{"compound": "tetragonal AgCuAl2Se4", "space_group": "I-4, no. 82", "system": "(211)-oriented surface", "method": "DFT-r2SCAN", "surface energy σ [J/m²]": 0.51}
{"compound": "orthorhombic CaNi2F6", "space_group": "Pbcn, no. 60", "system": "(311)-oriented surface", "method": "DFT-r2SCAN", "surface energy σ [J/m²]": 0.68}
{"compound": "orthorhombic MgCdSeS", "space_group": "Pna21, no. 33", "system": "(210)-oriented surface", "method": "DFT-r2SCAN", "surface energy σ [J/m²]": 0.45}
{"compound": "orthorhombic Ba2Pd3", "space_group": "Cmce, no. 64", "system": "(011)-oriented surface", "method": "DFT-r2SCAN", "surface energy σ [J/m²]": 0.73}
{"compound": "cubic SrY15Au16", "space_group": "Fm-3m, no. 225", "system": "(211)-oriented surface", "method": "DFT-r2SCAN", "surface energy σ [J/m²]": 1.09}
{"compound": "orthorhombic C3S2 (carbon subsulfide)", "space_group": "Cmce, no. 64", "system": "(001)-oriented surface", "method": "r²SCAN+rVV10", "surface energy σ [J/m²]": 0.10}
{"compound": "trigonal Zr3Tc2Tl", "space_group": "P-3m1, no. 164", "system": "(10-13)-oriented surface", "method": "DFT-r2SCAN", "surface energy σ [J/m²]": 1.77}
{"compound": "orthorhombic Nb36CrSi23", "space_group": "Pmm2, no. 25", "system": "(101)-oriented surface, no spin", "method": "DFT-PBEsol", "surface energy σ [J/m²]": 2.57}
{"compound": "C4S2F12", "space_group": "P21/c", "system": "(10-1) surface", "method": "r²SCAN+rVV10", "surface energy σ [J/m²]": 0.12}
{"compound": "YAg2Zn3", "space_group": "P6/mmm", "system": "(10-10) surface", "method": "DFT-r2SCAN", "surface energy σ [J/m²]": 1.18}
{"compound": "hexagonal ordered Zr0.5Ti0.5B2", "space_group": "P6/mmm, no. 191", "system": "(10-13)-oriented surface", "method": "r²SCAN+rVV10", "surface energy σ [J/m²]": 3.68}
{"compound": "Pd13Se2", "space_group": "P-1", "system": "(010) surface", "method": "DFT-r2SCAN", "surface energy σ [J/m²]": 1.12}
{"compound": "trigonal VCrGeC", "space_group": "P-3m1, no. 164", "system": "(10-10)-oriented surface, no spin", "method": "DFT-r2SCAN", "surface energy σ [J/m²]": 1.64}
{"compound": "monoclinic Sr2FeTaO6", "space_group": "P21/c, no. 14", "system": "(10-1)-oriented surface", "method": "r²SCAN+U", "surface energy σ [J/m²]": 1.37}
{"compound": "monoclinic Sb3Te2S2", "space_group": "C2/m, no. 12", "system": "(310)-oriented surface", "method": "r²SCAN+rVV10", "surface energy σ [J/m²]": 0.22}
{"compound": "orthorhombic ZrInSn", "space_group": "Cmcm, no. 63", "system": "(131)-oriented surface", "method": "DFT-r2SCAN", "surface energy σ [J/m²]": 1.04}